Simulation summary

Crystal  System  Method  Remark  Thermodynamic transition level ε(+2/+1) relative to the valence band maximum of amorphous ZrO2 [eV]  Depth of the (+2/+1) defect level below the conduction band edge of amorphous ZrO2 [eV]  Thermodynamic transition level ε(+2/+1) relative to the valence band maximum of amorphous Al2O3 [eV]  Depth of the (+2/+1) defect level below the conduction band edge of amorphous Al2O3 [eV]  Thermodynamic transition level ε(+1/-1) relative to the valence band maximum of amorphous ZrO2 [eV]  Depth of the (+1/-1) defect level below the conduction band edge of amorphous ZrO2 [eV]
substitutional Al on an Zr site near the amorphous ZrO2/amorphous Al2O3 interface  1.3 Å from interface 1 in a-ZrO2, coordinated by 7 O  hybrid DFT (HSE06)  one site in one model; involves a charge at which the stack's own anions bond to each other; not converged with the cell's size; this method missed its lab check  1.10  3.97  1.14  4.30  1.74  3.32